Calculated properties

Task: estimate the HSE06 hybrid DFT result for C10H6N6O3 (P-1).
Answer: calculated minimum direct band gap 3.20 eV and calculated Eg (with SOC) 3.10 eV

Q: What does r²SCAN+rVV10 give for Rb3Bi2SbTe6 (C2/m)?
A: The splitting of the top two valence bands is 0.19 eV.

Task: estimate the r2SCAN meta-GGA result for monoclinic Na₄GaCl₅ (C2/m).
Answer: DOS effective mass md* of the conduction band 3.4 m0, effective conduction band density of states (300 K) 1.5e+20 per cm³, ΔE to next CB 0.87 eV, effective mass (holes) 3.3 m0, mdh* 4.8 m0 and hole effective density of states (Nv) at 300 K 2.7e+20 per cm³

Task: estimate the r2SCAN meta-GGA result for PdAuGa (P-62m).
Answer: reflectivity (450 nm) 61 %, reflectivity (550 nm) 62 %, reflectivity (633 nm) 60 % and reflectivity (650 nm) 60 %

Task: estimate the r2SCAN meta-GGA result for tetragonal Pd₄CuAs₂ (P4/mmm).
Answer: mean Pd Bader volume 16.6 Å³, mean Cu Bader volume 11.3 Å³ and mean As Bader volume 15.4 Å³

Task: estimate the r2SCAN meta-GGA result for orthorhombic Sr₆AgAu₅ (Cmmm).
Answer: Drude plasma energy ħΩ_p 5.32 eV, root-mean-square Fermi velocity 6.59 ×10⁵ m/s, product of electrical resistivity ρ and carrier mean free path λ 12.2 ×10⁻¹⁶ Ω m², smallest intraband plasma frequency 5.23 eV, highest plasma frequency ωp in any direction 5.45 eV and resistivity scaling figure of merit ρλ for the best axis 11.8 ×10⁻¹⁶ Ω m²

Q: What does r2SCAN meta-GGA give for recoil-free γ-ray resonance absorption by antimony-121 in orthorhombic CaPtSb (Pnma)?
A: The isomer shift (IS) at the Sb site relative to InSb is 1.39 mm/s, the Sb quadrupole interaction eQV_zz is -4.30 mm/s, the main component Vzz of the EFG tensor at Sb is 9.80 ×10²¹ V/m² and the ηQ(Sb) is 0.13.

Q: What does r2SCAN meta-GGA give for NbNiRh (Amm2)?
A: The calculated Eg is 0.0 eV.

Q: What does r²SCAN shifted to the HSE06 gap give for hexagonal ScGaO₃ (P6₃cm)?
A: The refractive index in the long-wavelength limit is 1.96, the electronic dielectric constant is 3.85, the real part of the complex refractive index at 589 nm is 2.00, the double refraction at long wavelengths is 0.022, the double refraction for 589 nm light is 0.021 and the Abbe no. is 40.

Task: estimate the HSE06 hybrid DFT result for MgTi2Se4 (C2/m).
Answer: calculated minimum direct band gap 0.96 eV

Task: estimate the r2SCAN meta-GGA result for cubic GaMo₄Te₄S₄ (F-43m).
Answer: mean Ga Bader volume 16.9 Å³, mean Mo Bader volume 14.3 Å³, mean Te Bader volume 31.6 Å³ and mean S Bader volume 25.6 Å³

Task: estimate the r2SCAN meta-GGA result for tetragonal Na₂UF₈ (I4/mmm).
Answer: valence-band hole effective mass within the ab plane 7.8 m0 and c-axis hole effective mass 3.2 m0